{"formula": "Fe2CoAl", "sg": "Immm", "xc": "phonons alone in PBEsol, with the spins held in order, at 300 K", "phonon-limited electron mean free path at room temperature [nm]": 10.8, "ρ_ph(300 K) [μΩ·cm]": 10.82}
{"formula": "MnPd4Au3(114) slab", "sg": "I4/mmm", "xc": "DFT (r2SCAN)", "workfunction [eV]": 5.05}
{"formula": "MgBe2Se3", "sg": "Cmc21", "case": "temperature: 300, grain: 20, mass of: Be, mass: 40.0", "xc": "Boltzmann equation in r2SCAN, with Be's mass set to 40", "off-diagonal share of the phonon thermal conductivity at room temperature from r2SCAN Boltzmann transport with one atomic species assigned a different mass [%]": 0.84, "four-phonon contribution to the total scattering rate of heat-carrying phonons at room temperature with one element's mass modified (BTE, r2SCAN) [%]": 7.1, "phonon mean free path at 50% cumulative lattice thermal conductivity at room temperature (BTE, r2SCAN, one element's mass changed) [nm]": 102.5, "lattice thermal conductivity along the a axis at room temperature from the Boltzmann transport equation in r2SCAN with the atomic mass of one element changed [W/mK]": 14.28, "r2SCAN lattice thermal conductivity κ_lat in the b direction at room temperature from the Boltzmann transport equation with one element's mass altered [W/mK]": 16.28, "phonon thermal conductivity in the c direction at room temperature from the BTE with r2SCAN force constants and one element assigned a different mass [W/mK]": 16.38}
{"formula": "K4ZnW3O12", "sg": "P-1", "xc": "DFT (r2SCAN)", "compression modulus [GPa]": 31}
{"formula": "A15 Mo3Si", "xc": "DFT (r2SCAN)", "G [GPa]": 141, "Young's modulus E [GPa]": 360, "measured": "Young's modulus 304.11 GPa"}
{"formula": "YPt2Sn", "sg": "P63/mmc", "xc": "DFT (r2SCAN)", "signed spin polarisation of the current (majority +, minority −) [%]": 0.00, "smallest principal value of the plasma frequency tensor [eV]": 3.25, "maximum plasma frequency over all directions [eV]": 5.37, "ρλ product [10⁻¹⁶ Ω m²]": 14.7, "ρ × λ (best axis) [10⁻¹⁶ Ω m²]": 12.1, "resistivity–mean free path product along the least favorable axis [10⁻¹⁶ Ω m²]": 25.9}
{"formula": "Ti2Si", "sg": "I4/mcm", "case": "wavelength: 633, thickness: 10", "xc": "PBEsol, for the best-conducting or the mean polarisation", "remark": "above a zero of ε1 at 2.25 eV that is too damped to count", "first plasmon energy E_p (best-conducting or mean polarisation) [eV]": 17.73}
{"formula": "GaTe", "sg": "R3m", "xc": "HSE06+D3", "theoretical band gap [eV]": 0.63, "measured": "GaTe (layered, C2/m): band gap 1.8 eV (0 K)"}